DFT results

PET-OMat-S (machine-learned potential) run on cubic Rb8SnGeS8 in No. 216 finished: Rb4GeS4–Rb4SnS4 mixing energy (P-43m endmembers as reference) = 2.220 meV/atom